Simulation summary

1. ZnSiAsSb (space group No. 160), biaxially strained by +0.5% in the (0001) plane: PBE volume 25.8 Å³ per atom
2. Mo2S3Se (space group No. 156): PBE+rVV10L volume 18.8 Å³ per atom
3. Cd4SSe3 (space group P2/m), at 6 GPa: optB88-vdW volume 21.5 Å³ per atom
4. Chevrel-phase Mo6AgS8, uniaxial [1-100] strain of -0.75%: GFN1-xTB (tight binding) (remark: doubtful: the cells may differ in a second way, such as a distortion that only some of them made, so their differences needn't come from the stated change) volume 19.1 Å³ per atom